According to r2SCAN, orthorhombic AlSc₃C₃ (No. 62) has a crystal density of 3.68 g/cc, a decomposition energy ΔEd (compound minus competing phases) of 22 meV/atom and a cohesion energy of 6.10 eV atom⁻¹.
At the HSE06 level, monoclinic CaSrLi₃PN₄ (No. 4) shows a theoretical bandgap energy of 3.69 eV.
At the r²SCAN+rVV10 level, monoclinic SnTi₂SeS₄ (No. 14) shows an average volume per atom of 21.6 Å³/atom.
According to r2SCAN, a (112)-oriented orthorhombic SnRu₂LaN surface (No. 63) has a work function Φ of 3.68 eV.
At the r2SCAN level, rhombohedral Ta₂ScN₂ (No. 166) shows a magnetic moment of 0.00 μ_B/atom.
At the r2SCAN level, the (211) surface of ScO (Fm-3m) shows a surface formation energy of 1.21 J/m².
At the r2SCAN level, a (100)-oriented brannerite-type zinc metavanadate surface shows a surface formation energy of 0.68 J/m².
At the r2SCAN level, cubic RhIn₃O₆ (No. 206) shows a formation enthalpy of -1.60 eV atom⁻¹.
At the r2SCAN level, a (101)-oriented monoclinic CaSrOBrCl surface (No. 12) shows a surface formation energy of 0.35 J/m².
According to r2SCAN, monoclinic Pd₅B (No. 14) has a magnetic moment of 0.00 μ_B/atom.
At the r²SCAN+D4 level, orthorhombic GeSe (germanium selenide) (No. 63) (orbitals: Ge Se) shows a Ge s-orbital weight at EF in the free-standing layer of 21 %, a Ge p contribution to the monolayer DOS at the Fermi level of 24 %, a Se s-orbital weight at EF in the free-standing layer of 0.00 % and a Se p contribution to the monolayer DOS at the Fermi level of 53 %.
At the DD-r²SCANH with spin-orbit coupling level, Pb2CoTaO6 (Fm-3m) shows a theoretical bandgap energy of 2.97 eV.
According to r2SCAN, a (101) slab of tetragonal Al₂CO (aluminum monoxycarbide) (No. 122) has a surface formation energy of 2.22 J/m².
At the r2SCAN level, triclinic Al₈CO₄N₄ (No. 1) shows an average volume per atom of 11.2 Å³/atom.
According to r2SCAN, a (130)-oriented orthorhombic IrLaO₃ surface (No. 62) (remark: may be polar) has a surface formation energy of 1.61 J/m².
At the r2SCAN level, a (001)-oriented brannerite-type magnesium metavanadate surface shows a surface formation energy of 0.52 J/m².
According to r²SCAN+U, rhombohedral Cr₂Mo₃O₁₂ (chromium molybdate) (No. 148) has a crystal density of 3.41 g/cc and a decomposition energy ΔEd (compound minus competing phases) of -20 meV/atom.
At the r2SCAN level, a (0001)-oriented hexagonal In₂CdN₂ surface (No. 194) shows a surface formation energy of 1.31 J/m².
According to PBEsol, triclinic InPtSi₄P₃ (No. 1) has a K0 of 107 GPa.
At the r2SCAN level, cubic Ag₃KO₄ (No. 223) shows a crystal density of 6.61 g/cc, a decomposition energy ΔEd (compound minus competing phases) of 25 meV/atom, a cohesion energy of 3.05 eV atom⁻¹ and a density of states at the Fermi level of 0.39 per eV per atom.
At the r²SCAN+rVV10 level, Zr6AuAl2 (P-62m) shows an average volume per atom of 21.1 Å³/atom.
According to r²SCAN+rVV10, monoclinic Ru₃Sr₂O₈ (No. 12) has a crystal density of 5.66 g/cc, a decomposition energy ΔEd (compound minus competing phases) of 66 meV/atom and a cohesion energy of 5.44 eV atom⁻¹.
According to r2SCAN, rhombohedral Ni₂La₂Se (No. 166) has a crystal density of 6.78 g/cc, a decomposition energy ΔEd (compound minus competing phases) of 12 meV/atom, a cohesion energy of 4.99 eV atom⁻¹ and a density of states at the Fermi level of 0.84 per eV per atom.
According to the study of a defect (r²SCAN+rVV10, against HSE06's band edges, with one trapped carrier's self-interaction removed), substitutional aluminum on the tin site in monoclinic SnZn₃PN₅ (No. 4) has an E_f(defect) at EF = (EV + EC)/2 for the most favorable chemical potentials of 0.45 eV.
According to r2SCAN, tetragonal In₄Sc₆Y₂Ba₂O₃ (No. 139) has an average volume per atom of 22.7 Å³/atom.
At the r2SCAN level, cubic Zn₄La₃Ba (No. 229) shows an average formation energy E_f for a vacancy set of 1.03 eV.
According to r2SCAN, the (12-1) surface of Li2BiSbO6 (P2/c) (remark: may be polar) has a surface formation energy of 1.20 J/m².
According to TASK, monoclinic LuAlO₃ (LuAP) (No. 11) has a theoretical direct–fundamental bandgap difference (TASK) of 0.08 eV.
According to r2SCAN, tetragonal Al₈Re₅ (No. 87) has a crystal density of 10.21 g/cc, a cohesion energy of 5.31 eV atom⁻¹ and a density of states at the Fermi level of 0.627 per eV per atom.
At the r²SCAN+rVV10 level, orthorhombic BiTlCs₂S₃ (No. 62) shows a crystal density of 5.00 g/cc, a decomposition energy ΔEd (compound minus competing phases) of 83 meV/atom and a cohesion energy of 3.10 eV atom⁻¹.
At the the study of a defect (r²SCAN, against HSE06's band edges) level, hydrogen in an interstitial position in orthorhombic Be₃SeS₂ (No. 26) shows an E_f(defect) at EF = (EV + EC)/2 for the most favorable chemical potentials of 2.12 eV.
At the r2SCAN level, ZnAlP3 (Pnn2) shows a theoretical bandgap energy of 1.38 eV.